First-principles data

OH-terminated m-HfO2(001) (7.6 bridging OH nm⁻²), surface Hf atom (bonded to 6 O; 1.5 Å below the adsorbate-free surface's top heavy atom) beside the adsorbed product of the step O-H* + (O)2Hf(NEtMe)2* → (O)3Hf(NEtMe)* + HNEtMe (earlier: Hf(NEtMe)4 binds at O-H and loses NEtMe as HNEtMe, then the grafted group loses NEtMe as HNEtMe to another O-H), coverage 0.95 × 10¹⁴ cm⁻² by PBEsol ΔSCF on r²SCAN+rVV10 geometries (remark: its lab check passed, but had no case like this; its calibration, in a metal, may not carry over; the product may have lower forms; less sure for a transition metal in a compound) => Hf 4f7/2 core-level binding energy (CLBE, from the surface's pre-adsorption vacuum level, aligned to one measured peak) 20.58 eV